{"compound": "monoclinic Li4Ba2SrCaBi4", "space_group": "C2/m", "method": "PBEsol+D3", "remark": "doubtful: it includes the strain energy of another functional's geometry", "ΔEf [eV atom⁻¹]": -0.89}
{"compound": "Cu2InSn", "space_group": "Cmmm", "method": "PET-OMat-S (machine-learned potential)", "remark": "doubtful: it relaxed to a cell whose proportions differ from the given one's by over 8%", "ΔEf [eV atom⁻¹]": 0.17}
{"compound": "tetragonal LaNiRuGe2", "space_group": "P4/nmm", "method": "r2SCAN-L", "remark": "doubtful: it includes the strain energy of another functional's geometry", "ΔEf [eV atom⁻¹]": -0.68}
{"compound": "monoclinic K2Na2CuPdS4", "space_group": "Cm", "method": "HSE06 hybrid DFT", "remark": "doubtful: it includes the strain energy of another functional's geometry", "ΔEf [eV atom⁻¹]": -0.88}
{"compound": "orthorhombic Ir4CuAl3", "space_group": "Pmmm", "method": "SevenNet-0 (machine-learned potential)", "ΔEf [eV atom⁻¹]": -0.67}
{"compound": "HfZrGe2O8", "space_group": "P-42m", "method": "WC", "remark": "doubtful: it includes the strain energy of another functional's geometry", "ΔEf [eV atom⁻¹]": -2.39}
{"compound": "Cu2GaAlO2Se2", "space_group": "C2", "method": "HSE06 hybrid DFT", "remark": "doubtful: it includes the strain energy of another functional's geometry", "ΔEf [eV atom⁻¹]": -1.10}
{"compound": "WGe2", "space_group": "P6222", "method": "RPA@r2SCAN", "ΔEf [eV atom⁻¹]": 0.15}
{"compound": "trigonal Co3Ni5Si4", "space_group": "P3m1", "method": "DFT (PBEsol)", "ΔEf [eV atom⁻¹]": -0.55}
{"compound": "Nb3IrPdIn3", "space_group": "P-6", "method": "MS-B86bl", "remark": "doubtful: it includes the strain energy of another functional's geometry", "ΔEf [eV atom⁻¹]": -0.23}
{"compound": "tetragonal KLiSeO4", "space_group": "I-4m2", "method": "vdW-DF-cx", "remark": "doubtful: it includes the strain energy of another functional's geometry", "ΔEf [eV atom⁻¹]": -0.63}
{"compound": "trigonal HfNbS4", "space_group": "P-3m1", "method": "rVV10", "ΔEf [eV atom⁻¹]": -1.39}
{"compound": "hexagonal niobium(IV) selenide", "space_group": "P6_3mc", "method": "HSE06+D3(BJ)", "remark": "doubtful: it includes the strain energy of another functional's geometry", "ΔEf [eV atom⁻¹]": -0.95}
{"compound": "tetragonal NiCo3Al4", "space_group": "P4/mmm", "method": "optB88-vdW", "ΔEf [eV atom⁻¹]": -0.62}
{"compound": "orthorhombic ZnSnBi2", "space_group": "Pmmn", "method": "optB88-vdW", "remark": "doubtful: it includes the strain energy of another functional's geometry", "ΔEf [eV atom⁻¹]": 0.16}
{"compound": "monoclinic PtPdSi2", "space_group": "P2_1/m", "method": "MACE-MPA-0 (machine-learned potential)", "ΔEf [eV atom⁻¹]": -0.63}